Computed values

According to PBE0-D3(BJ) on r2SCAN+rVV10 geometries, one CH4 molecule in bridged organosilica glass (SiCOH) with 25% CH2 and 75% O bridges (simulated as Si32C16O48H32) (at the bottleneck of one cell, ring of 10 Si, 3 C and 7 O atoms, centered 1.65 Å from the nearest atom of the unperturbed glass, shortest contact H–H 1.86 Å) (remark: not checked against measurements; the glass is a bond-switching model) has a permeation barrier (highest point on the lowest-barrier path through the glass, relative to the free gas) of 1.22 eV and an E_a for diffusion (highest transition state on the easiest route through the glass vs. the most stable site) of 1.58 eV.
At the rev-vdW-DF2 on r2SCAN+rVV10 geometries level, one triplet O2 molecule in organosilicate glass (SiCOH) with one methyl group to each Si (modelled as Si22C22O33H66) (at one cell's bottleneck, centred 1.19 Å from the nearest atom of the undisturbed glass, closest contact O to H 2.53 Å) (remark: not checked against measurements; the glass is a bond-switching model; the search can miss sites where the gas takes an electron or reacts; what the saddle joins is unconfirmed; one of the path's saddles is unconfirmed, so the barrier may be too low; the top is approximate, as no saddle converged) shows a permeation barrier (highest point on the lowest-barrier path through the glass, relative to the free gas) of 0.11 eV and an E_a for diffusion (highest transition state on the easiest route through the glass vs. the most stable site) of 0.25 eV.
At the rev-vdW-DF2 on r2SCAN+rVV10 geometries level, one Kr atom in amorphous Si2N2O (at one cell's bottleneck, in a ring of 5 Si, 4 N and 1 O atoms, centred 2.04 Å from the nearest atom of the undisturbed glass, closest contact Kr to Si 2.46 Å) (remark: not checked against measurements; a learned potential made the glass) shows a permeation barrier (highest point on the lowest-barrier path through the glass, relative to the free gas) of 6.30 eV and an E_a for diffusion (highest transition state on the easiest route through the glass vs. the most stable site) of 5.25 eV.
According to PBE0-D3(BJ) on r2SCAN+rVV10 geometries, one Ne atom in H-free a-SiO_xC_y with 9 at.% C (cell composition Si42C10O64) (at the bottleneck of one simulation cell, within a ring of 9 Si and 9 O, centered 2.44 Å from the nearest atom of the unperturbed glass, shortest contact Ne···O 2.49 Å) (remark: not checked against measurements; the glass is a bond-switching model) has a permeation barrier (highest point on the lowest-barrier path through the glass, relative to the free gas) of 0.11 eV and an E_a for diffusion (highest transition state on the easiest route through the glass vs. the most stable site) of 0.19 eV.
According to r2SCAN on r2SCAN+rVV10 geometries, one N2 molecule in amorphous SiO2 with one OH group to six Si (modelled as Si36O75H6) (at one cell's bottleneck, centred 0.96 Å from the nearest atom of the undisturbed glass, closest contact N to H 2.12 Å) (remark: not checked against measurements; the glass is a bond-switching model; the barrier is only a lower bound for its path) has a permeation barrier (highest point on the lowest-barrier path through the glass, relative to the free gas) of 1.03 eV and an E_a for diffusion (highest transition state on the easiest route through the glass vs. the most stable site) of 1.06 eV.
According to r2SCAN+rVV10, one N2 molecule in a-SiOCN (11 at.% H, Si40O40N18C10H14 supercell) (at one cell's bottleneck, in a ring of 9 Si, 2 C, 4 N and 3 O atoms, centred 1.93 Å from the nearest atom of the undisturbed glass, closest contact N to H 2.42 Å) (remark: not checked against measurements; the glass is a bond-switching model; for the intact gas, which may also react with the glass) has a permeation barrier (highest point on the lowest-barrier path through the glass, relative to the free gas) of 1.07 eV, an E_a for diffusion (highest transition state on the easiest route through the glass vs. the most stable site) of 1.40 eV and a ΔZPE (permeation barrier) of 0.05 eV.
According to PBE0-D3(BJ) on r2SCAN+rVV10 geometries, one N2 molecule in Si44N62H26 supercell representing amorphous SiN:H with 20 at% H (at the limiting constriction of one model cell, a ring with 8 Si and 8 N, centered 1.37 Å from the closest atom of the gas-free glass, tightest contact N–H at 2.02 Å) (remark: not checked against measurements; the glass is a bond-switching model; for the intact gas, which may also react with the glass) has a permeation barrier (highest point on the lowest-barrier path through the glass, relative to the free gas) of 2.00 eV and an E_a for diffusion (highest transition state on the easiest route through the glass vs. the most stable site) of 1.93 eV.
At the rev-vdW-DF2 on r2SCAN+rVV10 geometries level, one He atom in bond-switch-generated a-SiO2 of normal density (at the bottleneck of one simulation cell, within a ring of 7 Si and 7 O, centered 2.42 Å from the nearest atom of the unperturbed glass, shortest contact He···O 2.46 Å) (remark: the same calculation in r2SCAN+rVV10 missed its lab check on average over such films; the glass is a bond-switching model) shows a permeation barrier (highest point on the lowest-barrier path through the glass, relative to the free gas) of 0.12 eV and an E_a for diffusion (highest transition state on the easiest route through the glass vs. the most stable site) of 0.17 eV.
At the r2SCAN+rVV10 level, one NH3 molecule in hydrogenated a-SiCN containing 21 atom % H (Si46N32C26H28 supercell) (at the bottleneck of one cell, ring of 7 Si, 5 C and 2 N atoms, centered 1.05 Å from the nearest atom of the unperturbed glass, shortest contact H–H 1.61 Å) (remark: not checked against measurements; the glass is a bond-switching model; for the intact gas, which may also react with the glass; one of the path's saddles is unconfirmed, so the barrier may be too low; a lower path may be missing) shows a permeation barrier (highest point on the lowest-barrier path through the glass, relative to the free gas) of 2.52 eV, an E_a for diffusion (highest transition state on the easiest route through the glass vs. the most stable site) of 3.19 eV and a ΔZPE (permeation barrier) of 0.15 eV.
At the rev-vdW-DF2 on r2SCAN+rVV10 geometries level, one Ne atom in amorphous HfSiO4 (at one cell's bottleneck, in a ring of 2 Hf, 3 Si and 5 O atoms, centred 2.26 Å from the nearest atom of the undisturbed glass, closest contact Ne to O 2.47 Å) (remark: not checked against measurements; a learned potential made the glass; the top is approximate, as no saddle converged) shows a permeation barrier (highest point on the lowest-barrier path through the glass, relative to the free gas) of 0.60 eV and an E_a for diffusion (highest transition state on the easiest route through the glass vs. the most stable site) of 0.72 eV.
According to PBE0-D3(BJ) on r2SCAN+rVV10 geometries, one CH4 molecule in a-C:H network whose H atomic fraction is 36% (represented by C96H54) (one amorphous cell, at the diffusion path's bottleneck, nearest atom 1.52 Å from its center in the gas-free matrix, minimum penetrant–matrix distance H–H 1.38 Å) (remark: not checked against measurements; the glass is a bond-switching model) has a permeation barrier (highest point on the lowest-barrier path through the glass, relative to the free gas) of 3.49 eV and an E_a for diffusion (highest transition state on the easiest route through the glass vs. the most stable site) of 3.85 eV.
According to rev-vdW-DF2 on r2SCAN+rVV10 geometries, one Ar atom in amorphous ZrO2 (at one cell's bottleneck, in a ring of 5 Zr and 5 O atoms, centred 1.39 Å from the nearest atom of the undisturbed glass, closest contact Ar to O 2.55 Å) (remark: not checked against measurements; a learned potential made the glass; bonds of the glass change; a lower path may be missing) has a permeation barrier (highest point on the lowest-barrier path through the glass, relative to the free gas) of 5.46 eV and an E_a for diffusion (highest transition state on the easiest route through the glass vs. the most stable site) of 3.52 eV.
According to PBE0-D3(BJ) on r2SCAN+rVV10 geometries, one Ar atom in amorphous phase of Si4O5N2 (in the ring of 7 Si, 3 N and 4 O forming one cell's limiting constriction, whose centre lies 2.16 Å from the nearest atom of the undistorted network, shortest contact 2.50 Å for Ar···O) (remark: not checked against measurements; a learned potential made the glass) has a permeation barrier (highest point on the lowest-barrier path through the glass, relative to the free gas) of 2.55 eV and an E_a for diffusion (highest transition state on the easiest route through the glass vs. the most stable site) of 2.51 eV.
According to PBE0-D3(BJ) on r2SCAN+rVV10 geometries, one HCl molecule in a-SiC:H with 42 at.% H (modeled as Si40C44H60) (single-cell bottleneck, ring: 9 Si + 9 C, centre to nearest atom of unperturbed glass: 1.59 Å, shortest contact: H–H 1.17 Å) (remark: not checked against measurements; the glass is a bond-switching model; for the intact gas, which may also react with the glass; a lower path may be missing) has a permeation barrier (highest point on the lowest-barrier path through the glass, relative to the free gas) of 2.44 eV and an E_a for diffusion (highest transition state on the easiest route through the glass vs. the most stable site) of 2.69 eV.
According to r2SCAN on r2SCAN+rVV10 geometries, one Cl2 molecule in phosphosilicate glass with one P to eight Si (modelled as Si32P4O74) (at one cell's bottleneck, centred 1.71 Å from the nearest atom of the undisturbed glass, closest contact Cl to O 2.73 Å) (remark: not checked against measurements; the glass is a bond-switching model; the gas only turns or shifts at the saddle) has a permeation barrier (highest point on the lowest-barrier path through the glass, relative to the free gas) of 2.19 eV and an E_a for diffusion (highest transition state on the easiest route through the glass vs. the most stable site) of 2.36 eV.
According to PBE0-D3(BJ) on r2SCAN+rVV10 geometries, one Kr atom in amorphous sp²-bonded BN (at one cell's bottleneck, in a ring of 9 B and 9 N atoms, centred 2.07 Å from the nearest atom of the undisturbed glass, closest contact Kr to N 2.60 Å) (remark: not checked against measurements; the glass is a bond-switching model; bonds of the glass change) has a permeation barrier (highest point on the lowest-barrier path through the glass, relative to the free gas) of 1.99 eV and an E_a for diffusion (highest transition state on the easiest route through the glass vs. the most stable site) of 1.92 eV.
At the PBE0-D3(BJ) on r2SCAN+rVV10 geometries level, one H2 molecule in amorphous phase of TiSi2O6 (in the ring of 3 Ti, 4 Si and 7 O forming one cell's limiting constriction, whose centre lies 2.05 Å from the nearest atom of the undistorted network, shortest contact 2.15 Å for H···O) (remark: not checked against measurements; a learned potential made the glass) shows a permeation barrier (highest point on the lowest-barrier path through the glass, relative to the free gas) of 0.32 eV and an E_a for diffusion (highest transition state on the easiest route through the glass vs. the most stable site) of 0.49 eV.
According to PBE0-D3(BJ) on r2SCAN+rVV10 geometries, one triplet O2 molecule in porous organosilicate glass (SiCOH) with two methyl groups to three Si (modelled as Si27C18O45H54) (at one cell's bottleneck, centred 2.79 Å from the nearest atom of the undisturbed glass, closest contact O to H 2.81 Å) (remark: not checked against measurements; the glass is a bond-switching model; the search can miss sites where the gas takes an electron or reacts; the top is approximate, as no saddle converged) has a permeation barrier (highest point on the lowest-barrier path through the glass, relative to the free gas) of -0.12 eV and an E_a for diffusion (highest transition state on the easiest route through the glass vs. the most stable site) of 0.06 eV.
According to r2SCAN+rVV10, one triplet O2 molecule in F-doped silicon oxide (SiOF) with 7 at.% F (amorphous Si36F8O68 model) (one amorphous cell, at the diffusion path's bottleneck, nearest atom 2.51 Å from its center in the gas-free matrix, minimum penetrant–matrix distance O–F 2.64 Å) (remark: not checked against measurements; the glass is a bond-switching model; the search can miss sites where the gas takes an electron or reacts) has a permeation barrier (highest point on the lowest-barrier path through the glass, relative to the free gas) of -0.02 eV, an E_a for diffusion (highest transition state on the easiest route through the glass vs. the most stable site) of 0.27 eV and a ΔZPE (permeation barrier) of 0.04 eV.
At the r2SCAN on r2SCAN+rVV10 geometries level, one Kr atom in amorphous Al2O3 (at one cell's bottleneck, in a ring of 6 Al and 6 O atoms, centred 1.17 Å from the nearest atom of the undisturbed glass, closest contact Kr to Al 2.39 Å) (remark: not checked against measurements; a learned potential made the glass; bonds of the glass change; a lower path may be missing) shows a permeation barrier (highest point on the lowest-barrier path through the glass, relative to the free gas) of 7.65 eV and an E_a for diffusion (highest transition state on the easiest route through the glass vs. the most stable site) of 6.07 eV.
According to r2SCAN+rVV10, one H2 molecule in borosilicate glass (Si30B8O72 model, Si:B = 15:4) (at the bottleneck of one simulation cell, within a ring of 8 Si and 8 O, centered 2.09 Å from the nearest atom of the unperturbed glass, shortest contact H···O 2.41 Å) (remark: not checked against measurements; the glass is a bond-switching model) has a permeation barrier (highest point on the lowest-barrier path through the glass, relative to the free gas) of 0.26 eV, an E_a for diffusion (highest transition state on the easiest route through the glass vs. the most stable site) of 0.39 eV and a ΔZPE (permeation barrier) of 0.10 eV.
At the r2SCAN+rVV10 level, one H2O molecule in a-SiBCN (8 at.% H, Si28B24N54C8H10 supercell) (at the bottleneck in one glass model, encircled by 3 Si, 4 B, 1 C and 6 N atoms, centred 1.63 Å from the closest atom of the undistorted host, tightest contact 1.64 Å from guest H to host N) (remark: not checked against measurements; the glass is a bond-switching model; for the intact gas, which may also react with the glass) shows a permeation barrier (highest point on the lowest-barrier path through the glass, relative to the free gas) of 0.79 eV, an E_a for diffusion (highest transition state on the easiest route through the glass vs. the most stable site) of 1.55 eV and a ΔZPE (permeation barrier) of 0.13 eV.
At the PBE0-D3(BJ) on r2SCAN+rVV10 geometries level, one He atom in amorphous phase of HfAl2O5 (in the ring of 4 Al, 2 Hf and 6 O forming one cell's limiting constriction, whose centre lies 1.83 Å from the nearest atom of the undistorted network, shortest contact 2.07 Å for He···O) (remark: not checked against measurements; a learned potential made the glass) shows a permeation barrier (highest point on the lowest-barrier path through the glass, relative to the free gas) of 1.19 eV and an E_a for diffusion (highest transition state on the easiest route through the glass vs. the most stable site) of 1.06 eV.
According to rev-vdW-DF2 on r2SCAN+rVV10 geometries, one He atom in amorphous Zr2Al2O7 (at one cell's bottleneck, in a ring of 3 Al, 1 Zr and 4 O atoms, centred 1.66 Å from the nearest atom of the undisturbed glass, closest contact He to O 1.97 Å) (remark: not checked against measurements; a learned potential made the glass) has a permeation barrier (highest point on the lowest-barrier path through the glass, relative to the free gas) of 2.00 eV and an E_a for diffusion (highest transition state on the easiest route through the glass vs. the most stable site) of 1.80 eV.
According to r2SCAN on r2SCAN+rVV10 geometries, one N2 molecule in amorphous phase of Al2SiO5 (remark: not checked against measurements; a learned potential made the glass; in some cells a lower path may be missing, or the top is approximate, as no saddle converged) has a permeation energy barrier ΔE_perm (top of the easiest pathway through the glass, with the free gas as zero), median value for 5 cells of 3.21 eV.
According to rev-vdW-DF2 on r2SCAN+rVV10 geometries, one Ar atom in B/P co-doped amorphous silica (3 B and 2 P per 14 Si, Si28B6P4O75 supercell) (one cell's permeation bottleneck, inside a 7 Si/1 B/8 O ring, center 1.64 Å from the nearest original glass atom position, tightest contact 2.52 Å from Ar to B) (remark: not checked against measurements; the glass is a bond-switching model) has a permeation barrier (highest point on the lowest-barrier path through the glass, relative to the free gas) of 1.72 eV and an E_a for diffusion (highest transition state on the easiest route through the glass vs. the most stable site) of 1.95 eV.
According to r2SCAN on r2SCAN+rVV10 geometries, one CO2 molecule in organosilicate glass (SiCOH) with one methyl group to three Si (modelled as Si30C10O55H30) (at one cell's bottleneck, centred 2.33 Å from the nearest atom of the undisturbed glass, closest contact O to H 2.23 Å) (remark: not checked against measurements; the glass is a bond-switching model) has a permeation barrier (highest point on the lowest-barrier path through the glass, relative to the free gas) of 0.10 eV and an E_a for diffusion (highest transition state on the easiest route through the glass vs. the most stable site) of 0.24 eV.
At the r2SCAN+rVV10 level, one Ar atom in SiOₓ glass (x = 1.75, simulated as Si40O70) (at the bottleneck of one simulation cell, within a ring of 7 Si and 7 O, centered 1.96 Å from the nearest atom of the unperturbed glass, shortest contact Ar···O 2.60 Å) (remark: not checked against measurements; the glass is a bond-switching model) shows a permeation barrier (highest point on the lowest-barrier path through the glass, relative to the free gas) of 1.15 eV, an E_a for diffusion (highest transition state on the easiest route through the glass vs. the most stable site) of 1.43 eV and a ΔZPE (permeation barrier) of 0.02 eV.